tetragonal HfVZn (#129)
functional: r2SCAN
average DOS within approximately ±0.2 eV of the Fermi level: 0.974 states/eV per atom
direction-averaged Drude plasma frequency: 4.099 eV
ω$_{p}$ (basal plane): 4.808 eV
Drude ħω_p (c-axis component): 2.043 eV
(ρλ)_avg over directions: 10.46 10⁻¹⁶ Ω m²
ρ$_{0λ}$ within the basal plane: 7.787 10⁻¹⁶ Ω m²